{"compound": "Cu2AlSe2", "space_group": "I4/mmm", "method": "PBEsol", "remark": "without LO-TO splitting", "highest-frequency Γ mode without LO–TO splitting [cm^-1]": 207}
{"compound": "infinite-layer SrCuO2", "method": "CHGNet 0.3.0 (machine-learned potential)", "cell volume per atom [A^3/atom]": 14}
{"compound": "cubic WO3", "system": "under uniaxial strain of -4.5% in the [001] direction", "method": "PBEsol", "calculated VBM–CBM gap [eV]": 0.5, "expt.": "unstrained WO3 (phase not stated): band gap = 2.8 eV (indirect, approximate)"}
{"compound": "Li2FeCoO4", "space_group": "I-4m2", "method": "PBEsol", "remark": "doubtful", "magnetic moment per atom [μB/atom]": 0.4}